Fr3InP2 (space group No. 72) was studied in r2SCAN+rVV10, where its theoretical direct band gap equals 0.55 eV, its theoretical band gap with SOC equals 0.51 eV and its theoretical lowest direct energy gap with spin–orbit effects equals 0.56 eV.

Within r2SCAN+U+rVV10, RbTl2MnBr6 (space group No. 1) is found to have a theoretical direct band gap of 0.30 eV and a theoretical band gap with SOC of 0.18 eV.

SrAgAsO4 (space group No. 63) was studied in HSE06 hybrid DFT, where its theoretical direct band gap equals 4.11 eV and its theoretical band gap with SOC equals 3.09 eV.

Within HSE06 hybrid DFT, Os2Ge3 (space group No. 60) is found to have a theoretical direct band gap of 1.28 eV, a theoretical band gap with SOC of 1.18 eV and a theoretical lowest direct energy gap with spin–orbit effects of 1.18 eV.

C9H12Cl2N4 (space group No. 2) was studied in HSE06 hybrid DFT, where its theoretical direct band gap equals 4.66 eV and its theoretical band gap with SOC equals 4.66 eV.

CsCaDyCl6 (space group P312) was studied in r2SCAN+rVV10 (remark: 4f levels left out), where its theoretical direct band gap equals 6.14 eV.

Within r2SCAN+rVV10, Rb2Ce2CdSe6 (space group No. 12) is found to have a theoretical direct band gap of 1.13 eV.

Within HSE06 hybrid DFT, Hg2SeS (space group No. 122) is found to have a theoretical direct band gap of 0.07 eV and a theoretical band gap with SOC of 0.00 eV.